Simulation summary

Crystal	Space group	Case	Method	Remark	Bader charge of the Cu atom (defect charge +1) [e]
cubic InAl3P4	P-43m, cubic	Cu(Al), ordered alloy	r²SCAN	this charge state isn't settled	0.38